First-principles data

HSE06, on the structure from r²SCAN+U predicts that TiCuGd2O6 in No. 11 has an electronic permittivity of 4.85.
r2SCAN predicts that the (101) surface of NaLiTlSb in P4/nmm has an ionization energy of 3.6 eV.
r²SCAN, by a search for non-collinear orders predicts that NaMn2Ge2 in I4/mmm has a net moment with spins free to turn of 0.00 μB per formula unit.
r²SCAN+U predicts that NiTa2O6 in P321 has a shear modulus of 97 GPa and a Young's modulus of 251 GPa.
r2SCAN predicts that Ta2Th2ON4S2 in No. 139 has a net magnetic moment of 0.0 μB/atom.
ensemble Monte Carlo (on r²SCAN's valleys corrected by HSE06) gives MgLi3GeP3 in No. 9 (bands: hse06, direction: fastest, kelvin: 300, field: 100, length: 50) (remark: with couplings borrowed from higher states, still rising where the simulation ends) a maximum drift velocity of electrons of 1.63 10⁷ cm/s.
r2SCAN predicts that ordered Mg0.8Hg0.2S in No. 87 has a density of 4.12 g/cm³, an energy above competing phases of 70 meV/atom and a cohesive energy of 3.53 eV/atom.
r²SCAN+U gives WO3 in No. 14 a computed least direct gap of 2.33 eV. Measurements on WO3 (monoclinic, P21/c) find a band gap of 2.8 eV.
r²SCAN+rVV10 gives Cs3VTe4 in Pnma (temperature: 300) a lattice thermal conductivity in its best direction at 300 K by the Boltzmann equation in r2SCAN of 0.20 W/(m K), a mean lattice thermal conductivity with one isotope of each element at 300 K by the Boltzmann equation in r2SCAN of 0.18 W/(m K), a share of the heat-carrying phonons' scattering that is by four-phonon collisions at 300 K by the Boltzmann equation in r2SCAN of 27.0 %, a free path beyond which half of the heat is carried at 300 K by the Boltzmann equation in r2SCAN of 2.0 nm, a lattice thermal conductivity along a at 300 K by the Boltzmann equation in r2SCAN of 0.16 W/(m K) and a lattice thermal conductivity along b at 300 K by the Boltzmann equation in r2SCAN of 0.20 W/(m K).
r²SCAN+rVV10 predicts that LaTlSe2 in No. 166 has a computed band gap of 1.9 eV.
r2SCAN predicts that GeSeS in No. 24 has a formation energy of -0.3 eV/atom.
r2SCAN gives the (112) surface of Pb2Bi2Ti4O13 in Imm2 a surface energy of 0.6 J/m2.
r2SCAN gives Hf9Ti2Sn5O32 in P2 a shear modulus of 84 GPa and a Young's modulus of 220 GPa.
r2SCAN predicts that ZnCuLi4Si2 in No. 115 has a contrast of the reflectance between polarisations at 633 nm of 0 points, a mean ε2 of the transitions between bands from 800 to 2500 nm of 9.7, a mean absorption of a small sphere in water from 700 to 1350 nm of 22.5 μm² per μm³ and a mean absorption of a small sphere in water from 400 to 700 nm of 4.5 μm² per μm³.
Eliashberg theory (on r²SCAN's linear response, with PBEsol's spin-orbit correction) predicts that Be3AuPd2 in No. 164 (spin-orbit: if heavy) has a superconducting temperature by isotropic Eliashberg theory of 2.2 K, a superconducting temperature by anisotropic Eliashberg theory in r2SCAN, with any correction for spin-orbit coupling of 2.3 K, an electron-phonon coupling λ of 0.61, a logarithmic mean energy of the phonons that couple in r2SCAN, with any correction for spin-orbit coupling of 13.9 meV, a Sommerfeld coefficient γ in r2SCAN, with any correction for spin-orbit coupling of 7.68 mJ/(mol K²) and a London penetration depth without defects in r2SCAN, with any correction for spin-orbit coupling of 31 nm.
r2SCAN predicts that MnCa4Ge in No. 129 has a ratio of the second-greatest to the greatest of the three principal plasma energies of 1, a share of sunlight that a flat surface absorbs of 48 %, a transmittance of daylight through a film 10 nm thick of 46 %, a plasmonic quality −ε1/ε2 at 555 nm of 0.13, a reflectance at 555 nm of 44 % and a contrast of the reflectance between polarisations at 555 nm of 3 points.